Computed values

r²SCAN run on Lu2Zr3Pt3 in Ama2 finished: enthalpy of formation = -1.0 eV atom⁻¹
HSE06 defect energies with mass action run on 10^20.65 cm⁻³ Nb-doped WSe2 from growth at 1100 °C and anion share 0.52 (remark: an upper limit) finished: log₁₀ of the charge carried by compensating defects in e per cm³ = 12
r²SCAN run on CaY2Pd2 in C2/m, H in an interstitial position finished: Eb of one added H atom = 1.06 eV, relaxation volume of one H interstitial = -0.7 Å^3
PBE run on AcTe (100) in Fm-3m finished: E_surf = 0.3 J m⁻²
r²SCAN run on Ra5Sc4O11 in Cc finished: enthalpy of formation = -3.2 eV atom⁻¹
r²SCAN run on LaIrCu4 in Cmmm finished: atomic volume = 16 Å³ per atom
r²SCAN run on Na9(N3)Cl8 in C2/m finished: enthalpy of formation = -1.7 eV atom⁻¹
r2SCAN+rVV10 run on Ba2SbBr in R-3m finished: atomic volume = 42 Å³ per atom
r²SCAN run on lanthanum sulfide bromide in P21/c finished: magnetic moment = 0.0 μB per atom
r²SCAN run on UAu4Cd2 in I4/mmm finished: magnetic moment = 0.0 μB per atom
r²SCAN run on CaLuPt in I4/mmm finished: calculated density = 8.80 g/cm^3, signed distance to the hull of all other phases (positive above) = 98 meV/atom, cohesive energy of the solid = 4.89 eV atom⁻¹, Fermi-level density of states = 0.57 per eV per atom
HSE (33% exact exchange) defect energies in mass action run on 10^18.2 cm⁻³ Zn-doped GaAs from growth at 400 °C and anion share 0.6 (remark: an upper limit) finished: log₁₀ of the charge carried by compensating defects in e per cm³ = 12
HSE06 run on CsLuO2 in P63/mmc finished: calculated minimum direct band gap = 4.44 eV
r²SCAN run on CaAuPb in Pnma finished: atomic volume = 25 Å³ per atom
r²SCAN run on LaPd2Ga (201) in Pnma finished: vacuum work function = 3.6 eV
r²SCAN run on Ru2ZrSn (111) in Fm-3m finished: E_surf = 2.6 J m⁻²
r2SCAN+rVV10 run on ZrSnBr6 in R-3 finished: calculated VBM–CBM gap = 1.9 eV
r2SCAN+rVV10 run on cubic scandium trifluoride (110) finished: E_surf = 0.9 J m⁻²
HSE06 run on Cd2SbCl7 in R-3m finished: calculated VBM–CBM gap = 3.3 eV
r2SCAN+D4 run on cadmium(II) bromide in R-3m finished: minimum VB1–VB2 splitting over states near the VBM = 0.00 eV, smallest principal effective mass of holes = 2.45 m₀, maximum eigenvalue of the hole effective-mass tensor = 3.69 m₀, VB1–VB2 splitting at the VBM = 0.12 eV
Our DFT code (LDA, rigid bands) run on H/H-terminated Si6 slab strained by −1% with an areal electron density of 15×10¹² cm⁻² finished: electric-field-induced band gap shift = -74 meV
r²SCAN run on dysprosium borate in P-1 finished: enthalpy of formation = -3.4 eV atom⁻¹
Our DFT code (PBE) run on Au overlayer on Pd(111) finished: d-band centre position Ed = -3.36 eV, energy change of the most favourable swap with the second atomic layer = 0.19 eV, residual of OH from the linear scaling relationship (LSR) = 0.16 eV, η_ORR = 0.852 V
r²SCAN run on thorium oxyselenide in P4/nmm finished: calculated density = 9.41 g/cm^3, signed distance to the hull of all other phases (positive above) = -98 meV/atom, cohesive energy of the solid = 6.98 eV atom⁻¹ [expt.: density = 9.61 g/cm³ (PbFCl type, directly measured density)]
r²SCAN run on CaBeO2 in I-42d, H in an interstitial position finished: Eb of one added H atom = -2.04 eV, relaxation volume of one H interstitial = 25.4 Å^3, net spin moment change of the simulation cell after inserting one hydrogen atom = 1 μB
RPBE run on IrSi2 (11-1) in C2/m finished: E_ads(C) from RPBE = 3.61 eV, RPBE adsorption energy of CH3 = 0.12 eV, ΔE(*C) − ΔE(*CH3) (GGA-RPBE) = 3.49 eV
VASP (PBE, half hole) run on Si–Si dimer with H2N on the left atom and Cl on the right finished: Si 2p XPS shift of the left-hand atom = 0.59 eV, right-atom Si 2p core level shift = 0.83 eV
PBE run on H–Si–O–Si–H dimers finished: E_strain + E_steric = 0.18 eV per dimer
r²SCAN run on A15 Mo3Al (221) in Pm-3n finished: E_surf = 3.2 J m⁻²
VASP (PBEsol, Makov-Payne) run on Sr–VO pair (threefold O site) in HfO2 at Δμ(O) = −1 eV (remark: Fermi level 2 eV below the conduction edge) finished: defect formation energy = 2.56 eV
Our DFT code (PBEsol) run on SiC: 4H-SiC with 3 C added and 1 Si removed, structure 4739ff finished: energy change from the start = -2.81 eV
r²SCAN run on BaHf(BO3)2 in R-3 finished: enthalpy of formation = -3.2 eV atom⁻¹